{"compound": "AlOCl (aluminium oxychloride)", "space_group": "No. 59", "method": "r2SCAN", "magnetic moment [Bohr magnetons per atom]": 0.0}
{"compound": "BiTeF", "space_group": "No. 156", "method": "r2SCAN+D4", "ΔHf [eV atom⁻¹]": -1.2}
{"compound": "Rb2O2 (rubidium peroxide)", "space_group": "No. 136", "expt.": "Rb2O2 (Immm): formation enthalpy -472 kJ/mol (298 K)", "method": "r2SCAN", "ΔHf [eV atom⁻¹]": -1.1}
{"compound": "Ba2VO4", "space_group": "I4/mmm", "method": "PBE+U", "theoretical smallest direct gap [eV]": 1.37}